DFT results

## antiperovskite Fe3ZnC
PBEsol results
net spin moment: 0.8 μ_B/atom

## TaCo3, slab model of the (0001) surface, ~10 Å thick, outermost Co replaced by Ag
r2SCAN results
net spin moment: 0.2 μ_B/atom

## hexagonal close-packed Ni
r2SCAN results
net spin moment: 0.7 μ_B/atom
lab value: Ni (Fm-3m): saturation moment per atom = 0.6 μB (bulk)

## FeCo2Ni2, (100) film, about 11 Å thick (on the ordered crystal's own axes)
r2SCAN results
net spin moment: 1.6 μ_B/atom

## TiRuO4(010) surface [Cmmm, #65], film thickness 10.0 Å
r2SCAN results
net spin moment: 0.3 μ_B/atom

## TiMnSi2(100) surface [Pmn21, #31], film thickness 5.6 Å
PBEsol results
net spin moment: 0.3 μ_B/atom

## CoAgCu [P3m1], (11-20) surface, 6.6 Å film
PBEsol results
remark: not the ground state
net spin moment: 0.6 μ_B/atom

## MoFeGa2Ge2 [P-4m2, #115]
r2SCAN results
net spin moment: 0.5 μ_B/atom

## Fe3PtPdNi [Amm2], (010) surface, 5.5 Å film
PBEsol results
net spin moment: 1.7 μ_B/atom

## TiTa2NbO8 [Imm2]
r2SCAN results
remark: doubtful
net spin moment: 0.2 μ_B/atom

## CoNi3B2(110) surface [Fmm2, #42], film thickness 3.6 Å
WC results
net spin moment: 0.2 μ_B/atom

## Ru3HgB [Pm-3m]
MS2 results
net spin moment: 0.3 μ_B/atom

## hcp Co(0001) surface [P63/mmc, #194], film thickness 18.1 Å
LDA results
net spin moment: 1.6 μ_B/atom

## NaCrF4 [P2/m, #10]
HSEsol results
net spin moment: 0.5 μ_B/atom

## Ni2H(11-20) surface [R-3m, #166], film thickness 6.4 Å
LDA results
net spin moment: 0.2 μ_B/atom

## CoAgAl [P3m1], (11-20) surface, 5.6 Å film
PBEsol results
net spin moment: 0.5 μ_B/atom

## CoC2N2S2 [C2/m]
rev-vdW-DF2 results
net spin moment: 0.1 μ_B/atom

## CuAu-I-type NiMn(110) surface, film thickness 10.2 Å
LDA results
net spin moment: 2.2 μ_B/atom

## β-CsCrCl3
PBE results
remark: not the ground state
net spin moment: 0.8 μ_B/atom

## VSnO4(100) surface [Cmmm, #65], film thickness 9.7 Å
PW91 results
net spin moment: 0.2 μ_B/atom

## MnCoP(010) surface [Pnma, #62], film thickness 5.2 Å
PBE results
net spin moment: 1.0 μ_B/atom

## MnBi [P63/mmc], (10-10) surface, 14.6 Å film
WC results
net spin moment: 1.7 μ_B/atom

## TiN [P-6m2], (11-20) surface, 10.1 Å film
PBE results
net spin moment: 0.0 μ_B/atom

## CoAl [R-3m, #166]
rev-vdW-DF2 results
net spin moment: 0.3 μ_B/atom

## HfMo2TiO8 [Pmmm, #47]
PBE results
net spin moment: 0.3 μ_B/atom

## CoNiCu(010) surface [Imm2, #44], film thickness 8.8 Å
r2SCAN results
net spin moment: 0.8 μ_B/atom

## NiFe [P4/nmm], (110) surface, 3.5 Å film
PBE results
net spin moment: 1.8 μ_B/atom

## Co3Pt(111) surface [Pm-3m, #221], film thickness 6.2 Å
PBEsol results
net spin moment: 1.4 μ_B/atom

## HfTiV2O8 [C222]
rSCAN results
net spin moment: 0.2 μ_B/atom

## K2ReICl5 [I4mm]
r2SCAN results
net spin moment: 0.3 μ_B/atom

## Ta4CrW3N8 [P3m1, #156]
MS2 results
net spin moment: 0.2 μ_B/atom

## Fe3MnPtNi(110) surface [P4mm, #99], film thickness 3.6 Å
PBEsol results
net spin moment: 2.3 μ_B/atom